HSE06 predicts that RbO3 [P21/c] has a near-Fermi-level density of states (DOS, window half-width ≈ 0.4 eV) of 0.504 states/eV per atom.